{"compound": "Cs2NaIrF6", "space_group": "R-3m", "method": "r2SCAN shifted to the HSE06 gap", "onset of direct absorption at 1 per μm [eV]": 4.87, "calculated onset above band gap [eV]": 0.12, "onset of direct absorption at 10 per μm [eV]": 8.70, "direct absorption at 589 nm [per μm]": 0.00, "efficiency of an ideal solar cell 0.5 μm thick by direct absorption [%]": 0.0}
{"compound": "TaNb9", "space_group": "P4/mmm", "method": "DFT (r2SCAN)", "colour CIELAB (L*)": 77, "colour CIELAB (a*)": 2, "colour CIELAB (b*)": -3, "colour CIELAB (C*)": 4}
{"compound": "Ni5Ca4Te3O18", "space_group": "C2/c", "method": "r2SCAN+U", "net moment [μB/atom]": 0.0}
{"compound": "Al3MgCa2", "space_group": "R-3m", "method": "DFT (r2SCAN)", "bulk modulus [GPa]": 51}